First-principles data

Compound & Case & Functional & Remark & Result \\
\hline
CCHCHCC/Ir(100) & - & optB88-vdW//rev-vdW-DF2 & the same calculation in rev-vdW-DF2 missed its lab check & formation energy relative to CH₄(g) and H₂(g) 5.08 eV \\
O at an interstitial site in amorphous In-Ga oxide (In:Ga = 1:5 at. ratio) & site in which it sits as a peroxide ion with charge 0, one O having Ga neighbours at 2.00, 2.02 Å and the other Ga at 1.86 Å plus In at 2.52 Å, Fermi level at E_CBM, μ_O = ½E_tot(O₂) & DD-PBE0 & a learned potential made the glass; not checked against measurements, and a related check on crystals missed; one site in one model; includes a lasting rearrangement of the glass & formation energy of the defect in the -2 charge state -2.66 eV \\
Al(N(CH3)2)2Cp adsorbed on Al/Cu-terminated θ-CuAl2(101) & - & RPBE//rev-vdW-DF2 & the same calculation in rev-vdW-DF2 missed its lab check; the surface itself rearranges & formation energy referenced to the free CpAl(N(CH₃)₂)2 molecule -0.45 eV; reaction energy to form it from solid aluminum and gaseous CH₄, NH₃ and H₂ 10.51 eV \\
IrCl_ad on the IrAl(110) facet terminated by both Al and Ir and already bearing Al(CH₃) at a surface density of 6.8 nm⁻² & A = 1.02 nm² & r2SCAN+rVV10//rev-vdW-DF2 & the same calculation in rev-vdW-DF2 missed its lab check on clean surfaces & reaction energy of formation from solid iridium, gaseous HCl and gaseous H₂ -1.78 eV; E_ads − E_ads(clean surface), positive if weaker -1.89 eV \\
interstitial Cl near the a-SiO₂/a-InGaZnO₄ interface & on the a-InGaZnO₄ side, 0.1 Å from interface 2, bonds: 1 O at charge +1, 1 In and 1 Si at charge -1, Fermi level at the valence band maximum of a-InGaZnO₄, chemical potential from Cl₂ molecules & HISS & one site in one model; not checked against measurements & formation energy, charge state +1 -0.75 eV; formation energy, charge state 0 1.73 eV; formation energy, charge state -1 3.06 eV \\
Si vacancy near the interface in a HfO₂/SiO₂/Si(001) stack & SiO₂ on the upper Si(001) face, interface 1, 7.2 Å into the Si, site with 4 Si bonds, E_F = E_VBM(Si), μ from Si & hybrid DFT (HSE06) & one site in one model; not checked against measurements & formation energy, charge state -2 5.67 eV \\
an Al vacancy near the interface of Al2O3 on Al0.25Ga0.75N(0001) & 3.4 Å into the Al0.25Ga0.75N from interface 1, the Ga face, (0001), of Al0.25Ga0.75N against Al2O3, at a site bonded to 4 N, Fermi level at the VBM of Al0.25Ga0.75N, against fcc Al & DFT (r2SCAN) & one site in one model; the defect moves or rebonds away from this site; not checked against measurements & formation energy, charge state +4 9.20 eV; formation energy, charge state +3 8.73 eV; formation energy, charge state +2 9.25 eV \\
interstitial O near the interface of amorphous HfO2 on amorphous In2O3 & 6.8 Å into the amorphous In2O3 from interface 1, bonded to 1 In + 2 O at charge +2, bonded to 4 In at charge -2, Fermi level at the VBM of amorphous In2O3, against O2 molecules & hybrid DFT (HSE06) & one site in one model; includes a wider rearrangement of the stack; its depth differs with its charge; not checked against measurements & formation energy, charge state -2 5.18 eV \\
F on O's site in amorphous In-Ga-Zn oxide (In:Ga:Zn = 1:4:1) & mean over sites, Fermi level at the conduction band minimum, against ½F2 and ½O2 & HISS & a learned potential made the glass; not checked against measurements & formation energy of the defect in the +1 charge state -0.06 eV \\
interstitial C near the interface of nitrided SiO2 on the polar faces of 4H-SiC & 5.6 Å into the amorphous SiO2 from interface 1, the Si face, (0001), of 4H-SiC against nitrided SiO2, bonded to 1 O + 1 Si at charge +2, bonded to 1 O + 2 Si at charge -1, Fermi level at the VBM of 4H-SiC, against graphite & DFT (r2SCAN) & one site in one model; includes a wider rearrangement of the stack; not converged with the cell's size; not checked against measurements & formation energy, charge state +2 5.81 eV \\
atomic C adsorbed on Mo(110) precovered with 8.9 Cl per nm² & 1.12 nm² cell & RPBE//rev-vdW-DF2 & the same calculation in rev-vdW-DF2 missed its lab check on clean surfaces; the surface itself rearranges; the layer rearranges into a higher form than its reference, and a lower one may exist & formation energy relative to CH₄(g) and H₂(g) 1.64 eV; E_ads − E_ads(clean surface), positive if weaker 0.37 eV \\
F on O's site in amorphous In-Ga-Zn oxide (In:Ga:Zn = 1:1:2) & at an O site originally bonded to Ga at 1.84 Å, Ga at 1.88 Å, Zn at 1.97 Å, Fermi level at the conduction band minimum, against ½F2 and ½O2 & HISS & a learned potential made the glass; not checked against measurements; one site in one model; includes a lasting rearrangement of the glass & formation energy of the defect in the +1 charge state -0.40 eV \\
SiH₂CH₃ at Si-terminated MoSi₂(112) (tetragonal polymorph) precovered by 2.4 (CH₃)₃CN per nm² & A = 1.65 nm² & optB88-vdW//rev-vdW-DF2 & the same calculation in rev-vdW-DF2 missed its lab check on clean surfaces & formation energy relative to CH₄(g), SiH₄(g) and H₂(g) -0.13 eV \\
atomic Si adsorbed on Si-terminated tetragonal WSi2(112) precovered with 14.5 Si per nm² & 1.24 nm² cell & RPBE//rev-vdW-DF2 & the same calculation in rev-vdW-DF2 missed its lab check on clean surfaces; the search may have missed a lower arrangement of the layer & formation energy relative to SiH₄(g) and H₂(g) 0.07 eV; E_ads − E_ads(clean surface), positive if weaker 0.02 eV \\
near-interface H interstitial in the o-Hf₀.₅Zr₀.₅O₂(100)/a-Al₂O₃ stack & 6.4 Å into the orthorhombic Hf0.5Zr0.5O2 from interface 1, bonded to 1 O at charge +1, bonded to 1 Hf + 2 Zr at charge -1, Fermi level at the VBM of orthorhombic Hf0.5Zr0.5O2, against H2 molecules & hybrid DFT (HSE06) & one site in one model; not checked against measurements & formation energy, charge state +1 -2.63 eV; formation energy, charge state -1 5.13 eV \\
SiHI₂ on Si-terminated NbSi₂(10-12) with 7.8 preadsorbed CH₃ per nm² & A = 1.53 nm² & r2SCAN+rVV10//rev-vdW-DF2 & the same calculation in rev-vdW-DF2 missed its lab check on clean surfaces; the surface itself rearranges; the layer rearranges into a higher form than its reference, and a lower one may exist; an adsorbate has partly split; may include a further rebuilding of the surface & formation energy relative to HI(g), SiH₄(g) and H₂(g) -1.72 eV \\